Ta₂FeBiO₈ [Cm, #8], uniaxial [010] strain of +2%
functional: PBEsol
magnetic moment: 0.4 μB/atom